DFT results

## orthorhombic TiP2 (101) surface (Pnma, no. 62)
DFT-r2SCAN results
surface energy per unit area: 1.17 J/m2

## tetragonal BaTe3 (P-42_1m, no. 113)
DFT-r2SCAN results
density: 5.96 g/cm³
formation energy with respect to competing phases: 6 meV per atom
cohesive energy (E_coh): 3.28 eV/atom

## orthorhombic ZrGe3 (Cmcm, no. 63)
DFT-r2SCAN results
average volume per atom: 18.4 Å³/atom

## triclinic LiMn(CO3)2 (P-1, no. 2)
DFT-HSE06 results
calculated Eg: 3.16 eV

## Bi2FeO6 (C2)
DFT-r2SCAN results
site magnetic moment (max.): 2.92 μB
μ0M: 0.00 T
energy of the lowest non-ferromagnetic order relative to the ferromagnetic state: -35.1 meV per magnetic atom

## Sc6Co2Sn (Immm)
PBEsol+DMFT at 600 K with a fixed double counting results
magnetic-ion share of the DMFT DOS at the gap edge where that share is smaller (0 if gapless or if a wide band sets the gap): 0.00 %

## Y2MnS4 (Cmc21), (130) surface
DFT-r2SCAN results
ionisation energy: 4.80 eV

## monoclinic CaGeN (13-1) surface (C2/m, no. 12)
DFT-r2SCAN results
ionisation energy: 2.92 eV